Simulation summary

compound & space group & case & method & remark & result \\
\hline
rhombohedral MgLa$_{2}$HfO$_{6}$ & R$\bar{3}$, rhombohedral & (11$\bar{2}$0) face, 11.4 Å thick film & BEEF-vdW & - & VBM depth below vacuum 6.11 eV \\
orthorhombic Zr$_{2}$SeS & Imma, orthorhombic & - & DFT-PBEsol & - & ΔE$_{f}$ -1.43 eV per atom \\
Sn4Hg2S3Te3 & Pm & - & PET-MAD-S 1.6 (machine-learned potential) & - & ΔE$_{f}$ -0.28 eV per atom \\
monoclinic YScTa$_{2}$O$_{8}$ & P2, monoclinic & - & DFT-PBEsol & - & ΔE$_{f}$ -3.31 eV per atom \\
tetragonal RhSbO$_{4}$ & I4$_{1}$md, tetragonal & - & DFT-HSE06 & doubtful: it includes the strain energy of another functional's geometry & ΔE$_{f}$ -1.23 eV per atom \\
tetragonal Ti$_{5}$Pd & P4/mmm, tetragonal & - & SOGGA & - & DOS within ~0.4 eV of E$_{F}$ 1.311 states/eV per atom \\
CoPt4 & I4/mmm & Cu substituting for Co, 1 in 5 & DFT-HSE06 & - & DOS within ~0.4 eV of E$_{F}$ 0.615 states/eV per atom; spin polarization P close to the Fermi level -22.24 %; net spin magnetisation per cell 14.48 Bohr magnetons; largest atomic spin magnetic moment 2.401 Bohr magnetons \\
orthorhombic KAs & P2$_{1}$2$_{1}$2$_{1}$, orthorhombic & (001) face, 11.5 Å thick film & DFT-HSE06 & - & calculated energy gap 1.33 eV \\
Ti3VAl2N2 & P3m1 & (11-20) surface, 5.9 Å film & DFT (LDA) & - & electron work function 3.51 eV \\
ZnO & - & Te$_\text{Zn}$ defect, dopant: Te, 12.5% & DD-RSH-CAM & - & calculated energy separation between the highest filled and lowest empty states 2.678 eV \\
YSc7 & Fm-3m & - & DFT-PBEsol & - & DOS within ~0.4 eV of E$_{F}$ 1.762 states/eV per atom \\
tetragonal SrPd$_{2}$GeP & I4mm, tetragonal & P$_\text{Pd}^{×}$ defect, 25-atom host supercell & DFT-r2SCAN & - & DOS within ~0.4 eV of E$_{F}$ 0.383 states/eV per atom \\